{"compound": "PdP2", "space_group": "C2/c, no. 15", "method": "r2SCAN", "formation energy per atom [eV atom⁻¹]": -0.50}
{"compound": "ordered Sn0.5Ge0.5Se0.5Te0.5", "space_group": "Pm, no. 6", "system": "sheet, 1 ML", "method": "LDA", "formation energy per atom [eV atom⁻¹]": -0.11}
{"compound": "Ge3N4", "space_group": "I-43d, no. 220", "method": "PBEsol", "remark": "doubtful", "formation energy per atom [eV atom⁻¹]": -0.11, "experimental value": "Ge3N4 (phase not stated): formation enthalpy -15.1 kcal/mol (298 K)"}
{"compound": "RbAlO2", "space_group": "Pna21", "method": "LDA", "remark": "doubtful: it includes the strain energy of another functional's geometry", "formation energy per atom [eV atom⁻¹]": -2.85}
{"compound": "2H-SiC", "space_group": "P63mc, no. 186", "method": "WC", "remark": "doubtful: it includes the strain energy of another functional's geometry", "formation energy per atom [eV atom⁻¹]": -0.26, "experimental value": "SiC (phase not stated): formation enthalpy -65.3 kJ/mol (298 K, marked uncertain)"}
{"compound": "Hf2Zr2NbC3N2", "space_group": "Imm2", "method": "r2SCAN", "formation energy per atom [eV atom⁻¹]": -1.42}
{"compound": "Al5BN6", "space_group": "P-62m, no. 189", "method": "vdW-DF-C09", "remark": "doubtful: it includes the strain energy of another functional's geometry", "formation energy per atom [eV atom⁻¹]": -1.15}
{"compound": "chalcopyrite CuInTe2", "method": "LDA", "formation energy per atom [eV atom⁻¹]": -0.14, "experimental value": "formation enthalpy -107.1 kJ/mol"}
{"compound": "LaAuO2", "space_group": "R-3m, no. 166", "method": "PBEsol", "remark": "doubtful: it includes the strain energy of another functional's geometry", "formation energy per atom [eV atom⁻¹]": -2.15}
{"compound": "ordered In0.75Ga0.25Sb", "space_group": "P-43m, no. 215", "method": "WC", "formation energy per atom [eV atom⁻¹]": -0.08}
{"compound": "BaSrRuSnO6", "space_group": "I-4, no. 82", "method": "r2SCAN", "remark": "doubtful: it includes the strain energy of another functional's geometry", "formation energy per atom [eV atom⁻¹]": -2.21}
{"compound": "ordered InAl0.5Ga0.5S3", "space_group": "P1, no. 1", "method": "PBE+D3(BJ)", "remark": "doubtful: it includes the strain energy of another functional's geometry", "formation energy per atom [eV atom⁻¹]": -0.77}
{"compound": "Cu5ZnS4Te2", "space_group": "P3m1", "method": "PBE+D4", "remark": "doubtful: it includes the strain energy of another functional's geometry", "formation energy per atom [eV atom⁻¹]": -0.24}
{"compound": "Pb2Si2Ge3C", "space_group": "Fmm2, no. 42", "method": "vdW-DF-cx", "remark": "doubtful: it includes the strain energy of another functional's geometry", "formation energy per atom [eV atom⁻¹]": 0.45}
{"compound": "Ta5NbN6", "space_group": "P-62m, no. 189", "method": "PBEsol", "formation energy per atom [eV atom⁻¹]": -1.37}
{"compound": "ThCoGa4", "space_group": "Cmcm, no. 63", "method": "r2SCAN", "formation energy per atom [eV atom⁻¹]": -0.47}
{"compound": "ZnSiPAs", "space_group": "Cc", "method": "AM05", "remark": "doubtful: it includes the strain energy of another functional's geometry", "formation energy per atom [eV atom⁻¹]": -0.19}
{"compound": "In4PSb3", "space_group": "Pmm2", "method": "PBEsol", "formation energy per atom [eV atom⁻¹]": -0.08}
{"compound": "La2ThIr3Cd3", "space_group": "Amm2, no. 38", "method": "PET-OMat-S (machine-learned potential)", "formation energy per atom [eV atom⁻¹]": -0.57}
{"compound": "Sb2Se3", "space_group": "Pnma, no. 62", "system": "sheet, 1 ML", "method": "PBE+D3(BJ)", "formation energy per atom [eV atom⁻¹]": -0.13}
{"compound": "AuTl2", "space_group": "I4/mcm, no. 140", "method": "SevenNet-0 (machine-learned potential)", "formation energy per atom [eV atom⁻¹]": -0.04}
{"compound": "PbGeSi6C6Sn2", "space_group": "Pm", "method": "MACE-MPA-0 (machine-learned potential)", "remark": "doubtful: it includes the strain energy of another functional's geometry", "formation energy per atom [eV atom⁻¹]": 0.24}
{"compound": "ordered Ta0.75Nb0.25S2", "space_group": "P-3m1, no. 164", "system": "sheet, 1 ML", "method": "PET-OMAD-S (machine-learned potential)", "remark": "doubtful: it includes the strain energy of another functional's geometry", "formation energy per atom [eV atom⁻¹]": -1.08}
{"compound": "Ga3AlAs3N", "space_group": "Pm", "method": "PBE", "remark": "doubtful: it includes the strain energy of another functional's geometry", "formation energy per atom [eV atom⁻¹]": -0.29}
{"compound": "alpha-NiS", "method": "PBEsol", "formation energy per atom [eV atom⁻¹]": -0.39, "experimental value": "formation enthalpy -92.8 kJ/mol (NiAs type, 298 K)"}
{"compound": "Ru2CoNi", "space_group": "Pmmm", "method": "PBEsol", "formation energy per atom [eV atom⁻¹]": 0.16}
{"compound": "ordered AgAl0.75Ga0.25SeTe", "space_group": "C2, no. 5", "method": "PBEsol", "formation energy per atom [eV atom⁻¹]": -0.39}
{"compound": "ilmenite-type CaSnO3", "method": "SevenNet-0 (machine-learned potential)", "formation energy per atom [eV atom⁻¹]": -2.31}
{"compound": "YAl3N4", "space_group": "Cmmm, no. 65", "method": "LDA", "remark": "doubtful: it includes the strain energy of another functional's geometry", "formation energy per atom [eV atom⁻¹]": -1.48}
{"compound": "Hf3TiNb2N6", "space_group": "C2/m", "method": "PBE", "formation energy per atom [eV atom⁻¹]": -1.50}
{"compound": "Sr2AlTaO6", "space_group": "P4/mcc, no. 124", "method": "PBEsol", "formation energy per atom [eV atom⁻¹]": -3.16}
{"compound": "In2GaN2As", "space_group": "Imm2, no. 44", "method": "PBEsol", "formation energy per atom [eV atom⁻¹]": 0.01}